First-principles data

AuCuF6 [R-3], +4.5% shear strain between [0001] and [11-20] by DFT (PBEsol) -> strain energy per atom 2.257 meV atom⁻¹, shear stress component 1.187 GPa
Ge5Sn [Imm2, orthorhombic], +1.5% (010) biaxial strain by HSE06 hybrid DFT -> strain energy per atom 5.144 meV atom⁻¹, mean in-plane normal stress in the tension-positive convention 2.139 GPa
AlAs2Ga2P [P3m1, trigonal], +0.75% (0001) biaxial strain by GFN1-xTB (tight binding) -> strain energy per atom 1.021 meV atom⁻¹, mean in-plane normal stress in the tension-positive convention 0.962 GPa
HfO8SrV2 [C2/m, monoclinic], [001] axis strained uniaxially by +1.5% by DFT (PBEsol) -> strain energy per atom 0.864 meV atom⁻¹, uniaxial stress σ (positive in tension) 1.208 GPa
C2MgO6Sr [R-3, rhombohedral], -2% (0001) biaxial strain by SevenNet-l3i5 (machine-learned potential) -> strain energy per atom 5.470 meV atom⁻¹, mean in-plane normal stress in the tension-positive convention -3.709 GPa
AlGaIn2Se4 [P1, triclinic], +1.6% (001) biaxial strain by r2SCAN meta-GGA -> strain energy per atom 2.135 meV atom⁻¹, mean in-plane normal stress in the tension-positive convention 0.782 GPa
AgB2CuS2Se2 [C2, monoclinic], +0.8% (010) biaxial strain by r2SCAN meta-GGA -> strain energy per atom 0.709 meV atom⁻¹, mean in-plane normal stress in the tension-positive convention 0.853 GPa
C2N3Nb6O [Cm, monoclinic], +2.4% (001) biaxial strain by SevenNet-l3i5 (machine-learned potential) -> strain energy per atom 16.14 meV atom⁻¹, mean in-plane normal stress in the tension-positive convention 8.950 GPa
Ag2CaMg2 [I4/mmm, tetragonal], +2% (100) biaxial strain by r2SCAN meta-GGA (remark: doubtful: the k-mesh, or the interpolation on it, may be too coarse) -> strain energy per atom 3.251 meV atom⁻¹, mean in-plane normal stress in the tension-positive convention 0.920 GPa
MgCdZn2S4 [P-42m], +1% biaxial strain in the (001) plane by mBEEF -> strain energy per atom 2.508 meV atom⁻¹, mean in-plane normal stress in the tension-positive convention 1.380 GPa
ω-Nb [P6/mmm, hexagonal], [1-100] axis strained uniaxially by +1.5% by PET-OMAD-S (machine-learned potential) -> strain energy per atom 1.652 meV atom⁻¹, uniaxial stress σ (positive in tension) 1.911 GPa
KSeO2F [P21/m], +0.8% uniaxial strain along [100] by r2SCAN meta-GGA -> strain energy per atom 0.148 meV atom⁻¹, uniaxial stress σ (positive in tension) 0.320 GPa